Computed values

Q: What does DLPNO-CCSD(T)/CBS//B3LYP-D4 plus ωB97M-V/SMD solvation give for the aqueous reaction H2O + H15FOSi10 (SMILES O[Si]1(F)[SiH]2[SiH2][SiH]3[SiH2][SiH]([SiH2]2)[SiH2][SiH]1[SiH2]3) → H17FO2Si10 (SMILES O[Si](O)(F)[SiH]1[SiH2][SiH]2[SiH2][SiH2][SiH2][SiH]([SiH2]2)[SiH2]1) (undissociated molecules at 1 mol/L in pure water, no explicit solvent) (remark: checked against only a few measurements)?
A: The Gibbs free energy of reaction at 25 °C is -70.1 kJ/mol.

Task: estimate the DLPNO-CCSD(T)/CBS//B3LYP-D4 plus ωB97M-V/SMD solvation result for the aqueous reaction HF + SiF3(NH2) → SiF4 + NH3 (undissociated molecules at 1 mol/L in pure water, no explicit solvent) (remark: checked against only a few measurements; the continuum hydrates HF too weakly).
Answer: Gibbs free energy of reaction at 25 °C -47.5 kJ/mol

Q: What does ωB97M-V/SMD//B3LYP-D4 give for the transformation of H₂O₂ plus Ge(OH)₃(OSiH₃) into Ge(OH)₃(OOH) plus SiH₃(OH) under aqueous conditions (undissociated molecules at 1 mol/L in pure water, no explicit solvent) (remark: checked against only a few measurements)?
A: The Gibbs free energy of reaction at 25 °C is 21.6 kJ/mol and the reaction electronic energy is 23.6 kJ/mol.

Q: What does DLPNO-CCSD(T)/CBS//B3LYP-D4 plus ωB97M-V/SMD solvation give for the aqueous reaction NH3 + Si(OH)(OSiH3)3 → Si(OH)(NH2)(OSiH3)2 + SiH3(OH) (undissociated molecules at 1 mol/L in pure water, no explicit solvent) (remark: checked against only a few measurements)?
A: The Gibbs free energy of reaction at 25 °C is 52.3 kJ/mol.

Task: estimate the r²SCAN-D4/SMD//B3LYP-D4 result for the aqueous reaction HF + Si(OH)3(OSi(OH)(OSi(OH)3)2) → Si(OH)4 + Si(OH)3(OSiF(OH)(OSi(OH)3)) (undissociated molecules at 1 mol/L in pure water, no explicit solvent) (remark: checked against only a few measurements; the continuum hydrates HF too weakly).
Answer: Gibbs free energy of reaction at 25 °C -20.0 kJ/mol

Task: estimate the ωB97M-V/SMD//B3LYP-D4 result for the transformation of NH₂OH plus Si(NH₂)(NHSiH₃)₃ into NH₃ plus Si(ONH₂)(NHSiH₃)₃ under aqueous conditions (undissociated molecules at 1 mol/L in pure water, no explicit solvent) (remark: checked against only a few measurements).
Answer: Gibbs free energy of reaction at 25 °C -39.7 kJ/mol and reaction electronic energy -43.1 kJ/mol

Q: What does ωB97M-V/SMD//B3LYP-D4 give for the aqueous reaction HF + H10N6Si4 (SMILES N1[SiH]2N[SiH]3N[SiH]1N[SiH](N2)N3) → H11FN6Si4 (SMILES N[SiH]1N[SiH]2N[SiH](F)N[SiH](N1)N2) (undissociated molecules at 1 mol/L in pure water, no explicit solvent) (remark: checked against only a few measurements; the continuum hydrates HF too weakly)?
A: The Gibbs free energy of reaction at 25 °C is -136.7 kJ/mol and the reaction electronic energy is -163.1 kJ/mol.

Q: What does DLPNO-CCSD(T)/CBS//B3LYP-D4 plus ωB97M-V/SMD solvation give for the transformation of SiF₃(OSiH₃) plus H₂O₂ into SiF₃(OOH) plus SiH₃(OH) under aqueous conditions (undissociated molecules at 1 mol/L in pure water, no explicit solvent) (remark: checked against only a few measurements)?
A: The Gibbs free energy of reaction at 25 °C is 43.8 kJ/mol.

Q: What does ωB97M-V/C-PCM//B3LYP-D4 give for the transformation of SiF₂(OSiH₃)₂ plus H₂O into SiH₃(OH) plus SiF₂(OH)(OSiH₃) under aqueous conditions (undissociated molecules at 1 mol/L in pure water, no explicit solvent) (remark: checked against only a few measurements)?
A: The Gibbs free energy of reaction at 25 °C is 7.0 kJ/mol.

Q: What does ωB97M-V/SMD//B3LYP-D4 give for the aqueous reaction H2O2 + Si(OH)(GeH3)(SiH3)2 → H2O + Si(OH)(SiH3)2(OGeH3) (undissociated molecules at 1 mol/L in pure water, no explicit solvent) (remark: checked against only a few measurements)?
A: The Gibbs free energy of reaction at 25 °C is -444.5 kJ/mol and the reaction electronic energy is -457.7 kJ/mol.

Task: estimate the ωB97M-V/SMD//B3LYP-D4 result for the reaction Si(OH)₃(N(CH₃)₂) + H₂O = CH₃(NHCH₃) + Si(OH)₄ (aqueous, as written) (undissociated molecules at 1 mol/L in pure water, no explicit solvent) (remark: checked against only a few measurements).
Answer: Gibbs free energy of reaction at 25 °C -62.7 kJ/mol and reaction electronic energy -49.9 kJ/mol

Task: estimate the DLPNO-CCSD(T)/CBS//B3LYP-D4 plus ωB97M-V/SMD solvation result for the transformation of Si(OH)₃(CH₃) plus H₂O into CH₄ plus Si(OH)₄ under aqueous conditions (undissociated molecules at 1 mol/L in pure water, no explicit solvent) (remark: checked against only a few measurements).
Answer: Gibbs free energy of reaction at 25 °C -100.1 kJ/mol

Q: What does ωB97M-V/SMD//B3LYP-D4 give for the transformation of Si(NH₂)(OSiH₃)₂(NHSiH₃) plus H₂O into SiH₃(NH₂) plus Si(OH)(NH₂)(OSiH₃)₂ under aqueous conditions (undissociated molecules at 1 mol/L in pure water, no explicit solvent) (remark: checked against only a few measurements)?
A: The Gibbs free energy of reaction at 25 °C is -33.4 kJ/mol and the reaction electronic energy is -18.0 kJ/mol.

Task: estimate the PBE0-D3(BJ)/SMD//B3LYP-D4 result for the conversion of H₃PO₄ and Ti(OH)₃(OTiF₃) to TiF₃(OP(O)(OH)₂) and Ti(OH)₄ in aqueous medium (undissociated molecules at 1 mol/L in pure water, no explicit solvent) (remark: checked against only a few measurements).
Answer: Gibbs free energy of reaction at 25 °C 24.8 kJ/mol

Task: estimate the ωB97M-V/C-PCM//B3LYP-D4 result for the transformation of HF plus GeH(OH)₃ into H₂ plus GeF(OH)₃ under aqueous conditions (undissociated molecules at 1 mol/L in pure water, no explicit solvent) (remark: checked against only a few measurements).
Answer: Gibbs free energy of reaction at 25 °C -42.1 kJ/mol

Q: What does r²SCAN-D4/SMD//B3LYP-D4 give for the aqueous-phase conversion of Si(OH)₃(OB(OH)₂) and H₂SO₄ into S(O)₂(OH)(OB(OH)₂) and Si(OH)₄ (undissociated molecules at 1 mol/L in pure water, no explicit solvent) (remark: checked against only a few measurements)?
A: The Gibbs free energy of reaction at 25 °C is 13.2 kJ/mol.

Task: estimate the ωB97M-V/SMD//B3LYP-D4 result for the reaction in water with H₂O and Sn(OH)₃(OSi(OH)₃) as reactants and Si(OH)₄ and Sn(OH)₄ as products (undissociated molecules at 1 mol/L in pure water, no explicit solvent) (remark: checked against only a few measurements).
Answer: Gibbs free energy of reaction at 25 °C -6.4 kJ/mol and reaction electronic energy 20.4 kJ/mol

Task: estimate the r²SCAN-D4/SMD//B3LYP-D4 result for the transformation of HCl plus Si(OH)₃(OSiF₃) into SiF₃Cl plus Si(OH)₄ under aqueous conditions (undissociated molecules at 1 mol/L in pure water, no explicit solvent) (remark: checked against only a few measurements).
Answer: Gibbs free energy of reaction at 25 °C 30.8 kJ/mol

Task: estimate the ωB97M-V/SMD//B3LYP-D4 result for the transformation of NH₂OH plus Si(OH)₃(NHSiH₃) into Si(OH)₃(ONH₂) plus SiH₃(NH₂) under aqueous conditions (undissociated molecules at 1 mol/L in pure water, no explicit solvent) (remark: checked against only a few measurements).
Answer: Gibbs free energy of reaction at 25 °C -23.4 kJ/mol and reaction electronic energy -19.0 kJ/mol

Q: What does DLPNO-CCSD(T)/CBS//B3LYP-D4 plus ωB97M-V/SMD solvation give for the aqueous reaction HBr + GaCl2(PH2)(H2O) → PH3 + GaBrCl2(H2O) (undissociated molecules at 1 mol/L in pure water, no explicit solvent) (remark: checked against only a few measurements)?
A: The Gibbs free energy of reaction at 25 °C is -72.8 kJ/mol.

Task: estimate the PBE0-D3(BJ)/SMD//B3LYP-D4 result for the aqueous reaction H2O2 + H8OSi4 (SMILES O[SiH]1[SiH2][SiH2][SiH2]1) → H2O + H8O2Si4 (SMILES O[SiH]1O[SiH2][SiH2][SiH2]1) (undissociated molecules at 1 mol/L in pure water, no explicit solvent) (remark: checked against only a few measurements).
Answer: Gibbs free energy of reaction at 25 °C -523.1 kJ/mol

Task: estimate the ωB97M-V/C-PCM//B3LYP-D4 result for the reaction in water with H₂O₂ and Hf(OH)₃(OHfF(OH)₂) as reactants and HfF(OH)₂(OOH) and Hf(OH)₄ as products (undissociated molecules at 1 mol/L in pure water, no explicit solvent) (remark: checked against only a few measurements).
Answer: Gibbs free energy of reaction at 25 °C -2.4 kJ/mol

Q: What does ωB97M-V/SMD//B3LYP-D4 give for the transformation of HCl plus Ge(OH)₄ into H₂O plus GeCl(OH)₃ under aqueous conditions (undissociated molecules at 1 mol/L in pure water, no explicit solvent) (remark: checked against only a few measurements)?
A: The Gibbs free energy of reaction at 25 °C is -26.3 kJ/mol and the reaction electronic energy is -39.6 kJ/mol.

Q: What does LC-ωPBE-D3(BJ)/SMD//B3LYP-D4 give for the aqueous reaction HF + Si(OH)(SiH3)3 → SiF(OH)(SiH3)2 + SiH4 (undissociated molecules at 1 mol/L in pure water, no explicit solvent) (remark: checked against only a few measurements; the continuum hydrates HF too weakly)?
A: The Gibbs free energy of reaction at 25 °C is -116.9 kJ/mol.